Calculated properties

VTaO4 (P2/c), neutral vanadium vacancy (Vac_V), 24-atom cell / HSE06 (remark: doubtful) / computed max. energy gap near EF: 2.182 eV